First-principles data

- tantalum(II) oxide (TaO) (P4/nmm): PBEsol+U calculated band-gap energy 0.00 eV